First-principles data

## gaseous CoCp(CO)(CNMe), name: carbonyl(cyclopentadienyl)(methyl isocyanide)cobalt
ωB97M-V//ωB97X-D3(BJ) results
remark: spin-contaminated
Co-centred 3d character of the orbital holding the additional electron in the structurally relaxed anion: 66 %
C-centred 2p character of the orbital holding the additional electron in the structurally relaxed anion: 19 %
C-centred 2s character of the orbital holding the additional electron in the structurally relaxed anion: 10 %
root-mean-square (RMS) radius of the orbital occupied by the extra electron in the geometry-optimized anion: 1.5 Å